First-principles data

At the r2SCAN meta-GGA level, orthorhombic MgTiV2N4 [Pmma, No. 51] shows a modulus of elasticity in shear of 217 GPa and a Young's modulus (Y) of 520 GPa.